Br/Rh(111) with 12.1 Br atoms nm⁻² adsorbed on the originally clean surface, reaction Br(g) → Br(surface), A = 0.75 nm² per surface cell / rev-vdW-DF2//r2SCAN+rVV10 (remark: r2SCAN+rVV10 missed its lab check; a rebuilt layer, which a real surface needn't reach; r2SCAN+rVV10's magnetism here may be an artefact) / cumulative average reaction energy up to this coverage, starting from zero: -2.46 eV
S/Mo(211) with 1.0 S atoms nm⁻² adsorbed on the originally clean surface, reaction S(g) → S(surface), A = 0.97 nm² per surface cell / r2SCAN+rVV10 (remark: this method missed its lab check; r2SCAN+rVV10's magnetism here may be an artefact) / cumulative average reaction energy up to this coverage, starting from zero: -6.15 eV
initially bare 4H-SiC(11-20), after adsorbing 1.9 I per nm², reaction HI(g) → I(surface) + 1/2 H2(g), 1.07 nm² cell / rev-vdW-DF2//r2SCAN+rVV10 (remark: r2SCAN+rVV10 missed its lab check on metals) / cumulative average reaction energy up to this coverage, starting from zero: -1.49 eV
(2×1)-reconstructed Ge(100) with one H on every dimer atom after H→Cl exchange of 1.6 per nm², reaction H(surface) + HCl(g) → Cl(surface) + H2(g), A = 1.28 nm² per surface cell / r2SCAN+rVV10 (remark: this method missed its lab check on metals) / cumulative average reaction energy up to this coverage, starting from zero: -0.70 eV / interval-averaged reaction energy (coverage from 0.8/nm² to the current coverage): -0.70 eV